rock salt NZr ((001) plane strained biaxially by -2%) was studied in PBE, where its resistivity times mean free path, ρλ (in the basal plane) equals 6.420 10⁻¹⁶ Ω m², its resistivity times mean free path, ρλ (along c) equals 6.739 10⁻¹⁶ Ω m², its energy relative to the unstrained cell equals 19.81 meV/atom and its mean in-plane stress, positive in tension equals -13.58 GPa.